Computed values

HSEsol run on K1 P1 Sn1 [#156] finished: total magnetic moment per atom = 0.00 Bohr magnetons per atom
r2SCAN+rVV10 run on Ruddlesden-Popper Sr2HfO4 [#139] finished: total magnetic moment per atom = 0.00 Bohr magnetons per atom
r2SCAN run on rock-salt HoSe [Fm-3m] (remark: 4f moments left out) finished: total magnetic moment per atom = 0.00 Bohr magnetons per atom
r2SCAN run on F6 Gd1 Hg1 Na1 [#143] (remark: the magnetic order is undecided) finished: total magnetic moment per atom = 0.78 Bohr magnetons per atom
r2SCAN run on K1 Lu2 Sb1 Te2 [#164] finished: total magnetic moment per atom = 0.00 Bohr magnetons per atom
PBE run on Au1 Bi1 Na2 [#63] finished: total magnetic moment per atom = 0.00 Bohr magnetons per atom
PBE run on GdLuN2 [R-3m] finished: total magnetic moment per atom = 1.75 Bohr magnetons per atom
r2SCAN+rVV10 run on Ag2 K2 S4 Si1 [#70] finished: total magnetic moment per atom = 0.00 Bohr magnetons per atom
r2SCAN run on Cl6 Eu2 Mg1 [#147] finished: total magnetic moment per atom = 1.56 Bohr magnetons per atom
optB86b-vdW run on Bi1 Cu1 O2 [#11] finished: total magnetic moment per atom = 0.00 Bohr magnetons per atom
r2SCAN+D4 run on Cl4 P1 [#8] finished: total magnetic moment per atom = 0.00 Bohr magnetons per atom
r2SCAN+rVV10 run on LiSr2Mg2N3 [P63/mmc] finished: total magnetic moment per atom = 0.00 Bohr magnetons per atom
r2SCAN+rVV10 run on Mg1 P2 Zn2 [#122] finished: total magnetic moment per atom = 0.00 Bohr magnetons per atom
r2SCAN run on C2 Hf3 Os1 [#164] finished: total magnetic moment per atom = 0.04 Bohr magnetons per atom
r2SCAN run on K2Cd3Bi4 [Cmce] finished: total magnetic moment per atom = 0.00 Bohr magnetons per atom
r2SCAN run on Cs3RbSn [R-3m] finished: total magnetic moment per atom = 0.00 Bohr magnetons per atom
r2SCAN+U+rVV10 run on LiMnO(AsO4) [P-1] finished: total magnetic moment per atom = 0.00 Bohr magnetons per atom
r2SCAN+rVV10 run on Rb2 Se4 Sm1 Ti1 [#166] (remark: 4f moments left out) finished: total magnetic moment per atom = 0.00 Bohr magnetons per atom
r2SCAN+U run on O2 W1 [#136] finished: total magnetic moment per atom = 0.67 Bohr magnetons per atom
r2SCAN run on Ti2Nb2C3S [P63/mmc] finished: total magnetic moment per atom = 0.00 Bohr magnetons per atom
r2SCAN+U run on MnAlBO4 [Pnma] finished: total magnetic moment per atom = 0.00 Bohr magnetons per atom
r2SCAN+rVV10 run on Hg1 O5 Te1 Tl3 [#2] finished: total magnetic moment per atom = 0.00 Bohr magnetons per atom
r2SCAN run on Be1 Ga1 Mn1 Pt1 [#119] finished: total magnetic moment per atom = 0.00 Bohr magnetons per atom
r2SCAN+U run on Co4 Fe5 Ge3 O16 [#6] finished: total magnetic moment per atom = 0.00 Bohr magnetons per atom
r2SCAN run on Be2 Pt1 [#62] finished: total magnetic moment per atom = 0.00 Bohr magnetons per atom
PBE run on Na2 O7 S2 [#1] finished: total magnetic moment per atom = 0.00 Bohr magnetons per atom
r2SCAN+U run on Al2 O9 V6 [#12] finished: total magnetic moment per atom = 0.00 Bohr magnetons per atom
r2SCAN run on Ag2 F4 Li1 [#140] finished: total magnetic moment per atom = 0.00 Bohr magnetons per atom
r2SCAN+rVV10 run on Bi1 Lu1 Se3 [#36] finished: total magnetic moment per atom = 0.00 Bohr magnetons per atom
r2SCAN+rVV10 run on SbO2F [I4/m] finished: total magnetic moment per atom = 0.00 Bohr magnetons per atom
r2SCAN+U run on Be3 Cl8 Cr1 Hg1 [#5] finished: total magnetic moment per atom = 0.00 Bohr magnetons per atom
r2SCAN run on Ac1 Cl1 S1 [#129] finished: total magnetic moment per atom = 0.00 Bohr magnetons per atom